{"compound": "WO(P2O7)", "space_group": "C2/m", "system": "Vac(O), crystallographic position 8j, x/a = 0.11, y/b = 0.26, z/c = 0.11", "method": "HSE", "remark": "further charges may be stable", "(2+/+) level relative to the valence band maximum [eV]": 2.64, "(2+/+) level's depth below the conduction band minimum [eV]": 0.96}
{"compound": "AgGaSiSe4", "space_group": "I-4", "system": "P on Si's site", "method": "r2SCAN+rVV10 with HSE06 band edges", "(+/0) level relative to the valence band maximum [eV]": 1.58, "(+/0) level's depth below the conduction band minimum [eV]": 1.06, "(0/-) level relative to the valence band maximum [eV]": 1.78, "(0/-) level's depth below the conduction band minimum [eV]": 0.86}
{"compound": "ordered Cd0.75Zn0.25O", "space_group": "Pmn2_1", "system": "Cl(O), Wyckoff site 4b, x = 0.23, y = 0.68, z = 0.6", "method": "HSE", "remark": "further charges may be stable", "(+/0) level relative to the valence band maximum [eV]": 1.29, "(+/0) level's depth below the conduction band minimum [eV]": 0.01}
{"compound": "TbHo3S6", "space_group": "P2_1/m", "system": "Mg(Tb)", "method": "HSE", "remark": "4f levels left out", "(+/-) level relative to the valence band maximum [eV]": 0.46, "(+/-) level's depth below the conduction band minimum [eV]": 1.44}
{"compound": "sulvanite-type copper vanadium selenide", "system": "substitutional terbium on the copper site", "method": "HSE", "remark": "4f levels left out", "(2+/+) level relative to the valence band maximum [eV]": 0.04, "(2+/+) level's depth below the conduction band minimum [eV]": 1.69, "(+/0) level relative to the valence band maximum [eV]": 0.57, "(+/0) level's depth below the conduction band minimum [eV]": 1.16, "(0/-) level relative to the valence band maximum [eV]": 1.15, "(0/-) level's depth below the conduction band minimum [eV]": 0.58}
{"compound": "ordered Mg0.25Cd0.75O", "space_group": "Pmmm", "system": "F(O), crystallographic site 1e, x/a = 0, y/b = 0.5, z/c = 0", "method": "HSE", "remark": "further charges may be stable", "(+/0) level relative to the valence band maximum [eV]": 1.29, "(+/0) level's depth below the conduction band minimum [eV]": 0.00}
{"compound": "TlAgTe", "space_group": "Pnma", "system": "Vac(Tl)", "method": "HSE", "(0/-) level relative to the valence band maximum [eV]": 0.00, "(0/-) level's depth below the conduction band minimum [eV]": 1.08}
{"compound": "La3MgAlS7", "space_group": "P6_3", "system": "Zr(La)", "method": "r2SCAN with HSE06 band edges", "(+/0) level relative to the valence band maximum [eV]": 2.26, "(+/0) level's depth below the conduction band minimum [eV]": 1.11, "(0/-) level relative to the valence band maximum [eV]": 3.00, "(0/-) level's depth below the conduction band minimum [eV]": 0.37}